Simulation summary

formula; space group; method; density of states at the Fermi level [per eV per atom]
ScPt4In3; I4/mmm; DFT-r2SCAN; 0.28
Y5Ir2Sb; I4/mcm; DFT-r2SCAN; 0.83
Cs3Cu2SnBr9; P-3m1; r2SCAN+rVV10; 0.27
PaCo3P; I4mm; DFT-r2SCAN; 0.53
LaPdGeSi; Cmcm; DFT-r2SCAN; 0.37
La3Ga4Si2; C2/m; DFT-r2SCAN; 0.30
Mn2Ni9Ge; P4/mmm; DFT-r2SCAN; 0.51
Sr2YPd4Sb3; P-4m2; DFT-r2SCAN; 0.57
YPd2Zn5; Immm; DFT-r2SCAN; 0.37
Gd2CuGa3; P3m1; DFT-r2SCAN; 0.16
TaCoB2; Pnma; DFT-r2SCAN; 0.33
ordered ScMg1.5Zn1.5; R3m; DFT-r2SCAN; 0.37
YAgAs2; P4/nmm; DFT-r2SCAN; 0.20
Ti6Co5Pd; Immm; DFT-r2SCAN; 0.79
ordered Mg0.2Zn0.8Ni; P4/mmm; DFT-r2SCAN; 0.30
BaSr2Ca6; P-6m2; DFT-r2SCAN; 0.73
KCeCuCl6; C2/c; r2SCAN+rVV10; 1.08
K3LaTh2Te6; C2/m; r2SCAN+rVV10; 0.59
Zr5TaRu4; P4/mmm; DFT-r2SCAN; 0.43
La2CoZn16; R3m; DFT-r2SCAN; 0.35
MgZrPtAg; F-43m; DFT-r2SCAN; 0.63
Ho5Tl3; P63/mcm; DFT-r2SCAN; 1.03
μ-Nb7Ni6; -; DFT-r2SCAN; 0.98
LaAg2Al4; Cmmm; DFT-r2SCAN; 0.44